hydrogen-passivated (2×1) reconstruction of the germanium (001) surface, outside the reaction site, reaction SiH3* + H* → SiH2* + H2(g) (elimination from an adsorbed fragment; the group's H leaves with the other site's H) at neighbouring atoms of two dimers in one row (Ge-SiH3 and Ge-H), 2.56 nm² cell by r²SCAN+rVV10 → TS bond length of the Si–H bond that is cleaved 2.53 Å, TS bond length of the Ge–H bond that is cleaved 2.56 Å, lower bound on the TS imaginary frequency 218 1/cm